## Al$_{0.75}$Sc$_{0.25}$N (wurtzite), In content 12.5% of cation sites, cell and ions relaxed to zero stress, single Al$_{30}$Sc$_{12}$In$_6$N$_{48}$ SQS cell
r2SCAN+rVV10 results
volume per cation site: 23.61 Å³
c/a ratio: 1.564
mean internal parameter u: 0.3886

## AlN (wurtzite), Gd content 16.7% of cation sites, (0001) film, in-plane biaxial strain +1%, a single quasi-random Al$_{40}$Gd$_8$N$_{48}$ configuration, best (lowest) unconstrained path found for reversing P in 48 f.u.
r2SCAN+rVV10 results
remark: 4f levels left out
volume per cation site (at the transition state): 23.53 Å³
c/a ratio (at the transition state): 1.569
calculated band gap (at the transition state): 3.25 eV

## zinc blende Al0.67Sc0.33N with P on 8.33% of the anion sites, stress-free, one quasi-random Al32Sc16P4N44 cell
r2SCAN+rVV10 results
volume per cation site: 24.52 Å³

## polar Pca2₁ phase of Hf$_{0.5}$Zr$_{0.5}$O$_2$ with 6.25 cat.% Sc and F on 3.12% of anion sites, cell and ions relaxed to zero stress, single Hf$_{15}$Zr$_{15}$Sc$_2$O$_{62}$F$_2$ SQS cell
r2SCAN+rVV10 results
volume per cation site: 33.49 Å³
mean polar displacement of the anions from their fluorite sites: 0.285 Å

## rock salt AlN with Cr on 4.17% of the cation sites, stress-free, one quasi-random Al46Cr2N48 cell
r2SCAN+rVV10 results
volume per cation site: 16.49 Å³
net spin moment of the cell (from a start with parallel spins): 6 μB

## wurtzite AlN with Sc on 27.1% of the cation sites, (0001) film at 0% biaxial strain, one quasi-random Al35Sc13N48 cell, uniform polarization reversal through the layered hexagonal structure
r2SCAN+rVV10 results
volume per cation site (at the transition state): 20.17 Å³
c/a ratio (at the transition state): 1.384
calculated band gap (at the transition state): 1.98 eV

## wurtzite AlN with Sc on 8.33% of the cation sites, (0001) film at +1% biaxial strain, one quasi-random Al44Sc4N48 cell
r2SCAN+rVV10 results
volume per cation site: 21.58 Å³
c/a ratio: 1.560
mean internal parameter u: 0.3876
mean in-plane stress (positive if tensile): 4.2 GPa

## polar orthorhombic (Pca21) Hf$_{0.5}$Zr$_{0.5}$O$_2$ with Ce on 6.25% of the cation sites, (001) film, -3% biaxial strain, Hf$_{15}$Zr$_{15}$Ce$_2$O$_{64}$ SQS cell, homogeneous polarization switching via Pbcm with O crossing the cation planes
r2SCAN+rVV10 results
volume per cation site (at the transition state): 32.59 Å³
calculated band gap (at the transition state): 2.35 eV

## polar orthorhombic (Pca21) ZrO2 with Sc on 3.12% of the cation sites and Nb on 3.12% of the cation sites, stress-free, one quasi-random Zr30ScNbO64 cell, uniform polarization reversal with the polar and spacer layers swapping roles
r2SCAN+rVV10 results
remark: another path to the same state is lower
volume per cation site (at the transition state): 36.28 Å³
calculated band gap (at the transition state): 4.08 eV

## polar orthorhombic (Pca21) Hf0.5Zr0.5O2 with Gd on 6.25% of the cation sites and compensating vacancies on 1.56% of the O sites, (111) film at +2% biaxial strain, one quasi-random Hf15Zr15Gd2O63 cell, uniform polarization reversal with oxygen crossing the cation planes, through Pbcm
r2SCAN+rVV10 results
remark: 4f levels left out
volume per cation site (at the transition state): 34.17 Å³
calculated band gap (at the transition state): 3.94 eV

## AlN (wurtzite), Sc content 37.5% of cation sites, cell and ions relaxed to zero stress, single Al$_{30}$Sc$_{18}$N$_{48}$ SQS cell
r2SCAN+rVV10 results
volume per cation site: 23.32 Å³
c/a ratio: 1.524
mean internal parameter u: 0.3964

## polar orthorhombic (Pca21) Hf0.5Zr0.5O2 with Ge on 6.25% of the cation sites, clamped to the polar phase's (001) plane at +3% biaxial strain, in its own lowest orientation, one quasi-random Hf15Zr15Ge2O64 cell
r2SCAN+rVV10 results
remark: the best-oriented polar phase is strongly distorted
volume per cation site: 34.75 Å³
mean in-plane stress (positive if tensile): 5.1 GPa